Simulation summary

[r2SCAN+rVV10] antipolar orthorhombic (Pbca) ZrO2 with Al on 6.25% of the cation sites and compensating vacancies on 1.56% of the O sites, clamped to the polar phase's (111) plane at -1% biaxial strain, in its own lowest orientation, one quasi-random Zr30Al2O63 cell (remark: not checked against measurements; the polar phase is strongly distorted): film energy relative to the polar orthorhombic phase (Pca2_1) film = 1.7 meV per formula unit